DFT results

formula; case; theory; length of the Ga–N bond to the leaving group [angstrom]; magnitude of the unstable-mode frequency [1/cm]; Ga-Br distance (forming bond) [angstrom]; attack angle relative to the bond to the leaving group [degrees]
the first transition state in the aqueous cleavage of the Ga-N bond of Ga(OH)2(H2O)-NHGa(OH)2(H2O) (a cluster model of GaN) by HBr; "3 further explicit waters, etchant at 1 mol/L, its parts already together, a path on which the metal first binds the new group; at this point: Ga-Br forms"; B3LYP-D4/C-PCM; 1.961; 58; 3.180; 78